When a sheet of BiSb3Se2Te4 [Cm] (1 layer) is calculated with HSE06, the calculated smallest direct gap is 1.357 eV.
We ran HSE06@PBE on PbSe [Cmcm] and found that its calculated bandgap is 1.15 eV. Experimentally, PbSe (phase not stated) has a band gap of 0.26 eV (300 K, thermal band gap).